DFT results

## monoclinic Ca4BiI5 in C2/m
r2SCAN+rVV10 results
volume per atom: 38.3 Å3/atom

## monoclinic Rb2H2Te in C2/c
r2SCAN+rVV10 shifted to the HSE06 gap results
zero-frequency electronic refractive index: 1.88
ε_inf: 3.54
index of refraction n for 589 nm light: 1.98
long-wavelength birefringence: 0.032
birefringence Δn at 589 nm: 0.042
constringence: 12

## tetragonal Cs2OsBr5Cl in I4mm
r2SCAN+rVV10 results
theoretical direct gap E_g^dir: 0.37 eV
theoretical band gap with SOC: 0.17 eV

## wurtz-kesterite Li2ZnGeSe4
DFT-r2SCAN results
stiffness coefficient c11: 72.0 GPa
stiffness coefficient c12: 21.0 GPa
stiffness coefficient c13: 22.3 GPa
stiffness coefficient c22: 64.2 GPa
stiffness coefficient c23: 30.3 GPa
stiffness coefficient c33: 53.6 GPa

## orthorhombic Ba3AlSn2 in Pnma
DFT-r2SCAN results
volume per atom: 39.5 Å3/atom

## cubic CaCu3Fe2Sb2O12 in Pn-3
r2SCAN+U results
volume per atom: 10.6 Å3/atom

## monoclinic RbNaAgAs in P21/m
r2SCAN+rVV10 shifted to the HSE06 gap results
theoretical absorption onset energy minus bandgap: 0.38 eV
optical absorption edge at 10 μm⁻¹ (direct transitions only): 1.81 eV
coefficient of direct absorption for 589 nm light: 11 per μm
η_max of an ideal 0.5 μm thick solar cell (direct transitions only): 20.6 %

## rhombohedral Ca2Pt3Cu in R-3m
DFT-r2SCAN results
remark: metallic, and in good metals electrons carry most of the heat
electronic part of the thermal conductivity at 300 K derived from the electrical resistivity via the W–F law: 39 W/(m·K)
ratio of bulk modulus to shear modulus: 2.31
speed of sound (longitudinal): 4.27 km s⁻¹
transverse sound velocity: 2.24 km s⁻¹
Debye velocity: 2.50 km s⁻¹
Debye characteristic temperature: 284 K
κ_ph,min: 0.71 W/(m·K)

## orthorhombic Nb2BC in Cmcm
DFT-r2SCAN results
electric field gradient (EFG) V_zz at boron nuclei: -0.40 ×10²¹ V/m²
B quadrupolar asymmetry parameter η_Q: 0.70
magnitude of the B quadrupole coupling constant: 0.394 MHz
frequency of the uppermost B NQR line: 0.212 MHz
electric field gradient (EFG) V_zz at carbon nuclei: -0.92 ×10²¹ V/m²
C quadrupolar asymmetry parameter η_Q: 0.05

## tetragonal Ta4MoRh in P4/mmm
DFT-r2SCAN results
ρλ figure of merit along the worst transport axis: 22.2 ×10⁻¹⁶ Ω m²

## orthorhombic Sc6Co5Cu in Immm
DFT-r2SCAN results
plasma energy: 4.31 eV
Fermi-surface rms average of v_F: 5.34 ×10⁵ m/s
ρ_0λ product: 15.3 ×10⁻¹⁶ Ω m²
minimum plasma energy ħω_p: 4.15 eV
ω_p,max: 4.56 eV
resistivity–mean free path product along the best axis: 13.4 ×10⁻¹⁶ Ω m²

## tetragonal Ta4NiP in P4/mcc
DFT-r2SCAN results
remark: metallic, and in good metals electrons carry most of the heat
electronic part of the thermal conductivity at 300 K derived from the electrical resistivity via the W–F law: 13 W/(m·K)
ratio of bulk modulus to shear modulus: 1.89
speed of sound (longitudinal): 5.24 km s⁻¹
transverse sound velocity: 2.91 km s⁻¹
Debye velocity: 3.25 km s⁻¹
Debye characteristic temperature: 388 K
κ_ph,min: 0.99 W/(m·K)

## RbTlS4 in P1
r2SCAN+rVV10 shifted to the HSE06 gap results
zero-frequency electronic refractive index: 2.35
ε_inf: 5.54
index of refraction n for 589 nm light: 2.60
long-wavelength birefringence: 0.326
birefringence Δn at 589 nm: 0.419
optical absorption edge at 1 μm⁻¹ (direct transitions only): 2.60 eV

## cubic Ru2ZrSi in Fm-3m
DFT-r2SCAN results
theoretical E_g: 0.40 eV

## SrAgSn2 in Cmcm
DFT-r2SCAN results
crystal density: 6.44 g/cc

## monoclinic Mg2Nb2O7 in C2/m
DFT-r2SCAN results
stiffness coefficient c11: 227 GPa
stiffness coefficient c12: 93.9 GPa
stiffness coefficient c13: 93.0 GPa
stiffness coefficient c22: 117 GPa
stiffness coefficient c23: 72.7 GPa
stiffness coefficient c33: 190 GPa

## Zr2Cu2Ga in Immm
DFT-r2SCAN results
imaginary part of the interband dielectric function at 0.5 eV: 68
imaginary part of the interband dielectric function at 0.75 eV: 48
imaginary part of the interband dielectric function at 1 eV: 36
imaginary part of the interband dielectric function at 1.25 eV: 34
imaginary part of the interband dielectric function at 1.5 eV: 26
imaginary part of the interband dielectric function at 2 eV: 16

## orthorhombic Sr5Ca in Amm2
DFT-r2SCAN results
volume per atom: 54.0 Å3/atom

## Heusler Pd2HfAl in Fm-3m
DFT-r2SCAN results
mean Bader atomic volume of palladium: 21.1 Å^3
mean Bader atomic volume of hafnium: 12.8 Å^3
mean Bader atomic volume of aluminum: 10.0 Å^3

## cubic Fr2LiHoBr6 in Fm-3m
r2SCAN+rVV10 results
volume per atom: 33.2 Å3/atom

## Fe6PdPt5 in Immm
DFT-r2SCAN results
shear modulus μ: 84.3 GPa
Young's modulus: 223 GPa
ν: 0.32
crystal density: 14.1 g/cc
bulk modulus of elasticity: 210 GPa
A_U: 0.94

## hexagonal MoTeSe in P-6m2
DFT-HSE06 results
theoretical E_g: 0.79 eV

## orthorhombic Ba2MgSnTe5 in Cmc21
r2SCAN+rVV10 results
mean Bader atomic volume of barium: 28.5 Å^3
mean Bader atomic volume of magnesium: 7.7 Å^3
mean Bader atomic volume of tin: 25.4 Å^3
mean Bader atomic volume of tellurium: 46.6 Å^3

## tetragonal AlNbVO6 in P42nm
r2SCAN+U results
volume per atom: 10.1 Å3/atom

## NaV4O8 in Cm
r2SCAN+U results
net magnetization: 0.38 μB/atom

## cubic RhIrAl2 in Fm-3m
DFT-r2SCAN results
reflectance (λ = 450 nm): 42 %
reflectance (λ = 550 nm): 45 %
reflectance (λ = 633 nm): 49 %
reflectance (λ = 650 nm): 50 %

## Ti4AlCO2 in P63/mmc
DFT-r2SCAN results
occupation n_2p per O atom: 5.0
normalized first moment of the occupied O 2p projected density of states about E_F: -7.03 eV

## PbCl2-type ytterbium dihydride
r2SCAN shifted to the HSE06 gap results
theoretical absorption onset energy minus bandgap: 0.11 eV
optical absorption edge at 10 μm⁻¹ (direct transitions only): 2.01 eV
coefficient of direct absorption for 589 nm light: 17 per μm
η_max of an ideal 0.5 μm thick solar cell (direct transitions only): 22.5 %

## tetragonal La2Rh4PtAs3 in P-4m2
DFT-r2SCAN results
volume per atom: 18.6 Å3/atom

## orthorhombic BaSr2Ni in Cmcm
r2SCAN+rVV10 results
average partial charge on barium by Bader partitioning: 0.61 e
average partial charge on strontium by Bader partitioning: 0.72 e
average partial charge on nickel by Bader partitioning: -2.06 e

## Li3Mg2PaSe6 in C2/m
r2SCAN shifted to the HSE06 gap results
optical absorption edge at 1 μm⁻¹ (direct transitions only): 2.97 eV
theoretical absorption onset energy minus bandgap: 0.25 eV
optical absorption edge at 10 μm⁻¹ (direct transitions only): 3.18 eV
coefficient of direct absorption for 589 nm light: 0.00 per μm
η_max of an ideal 0.5 μm thick solar cell (direct transitions only): 4.7 %

## rhombohedral CaTiSb(PO4)3 in R3c, 121Sb Mössbauer resonance
DFT-r2SCAN results
Sb isomer shift relative to InSb: -5.78 mm/s
e²qQ for Sb: 17.59 mm/s
electric field gradient (EFG) V_zz at antimony nuclei: -40.1 ×10²¹ V/m²
Sb quadrupolar asymmetry parameter η_Q: 0.00